Calculated properties

Formula  Space group  Case  Theory  Result
rhombohedral YRhAl<sub>4</sub>Ge<sub>2</sub>  No. 166  nickel incorporated on the rhodium sublattice (Ni<sub>Rh</sub>), substituted fraction x = 1/4  PBEsol  density of states within about 0.4 eV of the Fermi level 0.269 states/eV per atom
orthorhombic BaAg<sub>2</sub>VS<sub>4</sub>  No. 23  -  r²SCAN  density of states within about 0.4 eV of the Fermi level 0.264 states/eV per atom; spin polarisation near the Fermi level 90.35 %; largest spin moment on one atom 1.119 μB